Simulation summary

Formula, Method, Remark, Result
Mo substitutional at the W site of freestanding single-layer 2H-WS2, HSE, not checked against measurements, formation energy when neutral (from bcc Mo and bcc W) -0.20 eV
single V atom substituted for W in free-standing monolayer 2H-WSe2, rev-vdW-DF2, "a lower bound, as the guest's own compounds aren't counted; not checked against measurements", "formation energy when neutral (W-rich, with V from bcc V) -0.22 eV; formation energy when neutral (Se-rich, with V from bcc V) -1.70 eV"
Au substitutional at the Mo site of freestanding single-layer 2H-MoS2, r²SCAN+rVV10, not checked against measurements, formation energy when neutral (from fcc Au and bcc Mo) 7.09 eV
nitrogen ad-atom on a single freestanding sheet of 2H-phase MoSe2, HSE, the same atoms are lower as another defect; not checked against measurements, formation energy when neutral (from N2 gas) 4.75 eV
Ge on B's site beside an adatom of H in free-standing monolayer h-BN, HSE, depends on the cell's size; not checked against measurements, "formation energy when neutral (from diamond-structure Ge, H2 gas and α-B) 3.54 eV"
an adatom of H on free-standing monolayer 2H-MoTe2, rev-vdW-DF2, the same atoms are lower as another defect; not checked against measurements, formation energy when neutral (from H2 gas) 1.59 eV